molybdenum (Im-3m, #229), B adatom on the (110) surface, B line density of one atom per 8.1 Å of ledge, unreconstructed vicinal (5 4 -1) face with ledges along [1-11] and terraces 11.5 Å across by DFT (PBEsol) (remark: the same calculation in r2SCAN+rVV10 missed its lab check) -> energetic preference for the best step site over the best terrace site (positive for accumulation at steps) 0.47 eV, change in step line energy upon B segregation from the terrace to the step edge -58 meV/Å, log10 of the step-to-terrace site occupancy ratio (most stable site of each, dilute Boltzmann estimate at 25 °C) 7.9, log10 of the step-to-terrace site occupancy ratio (most stable site of each, dilute Boltzmann estimate at 200 °C) 5.0, log10 of the step-to-terrace site occupancy ratio (most stable site of each, dilute Boltzmann estimate at 400 °C) 3.5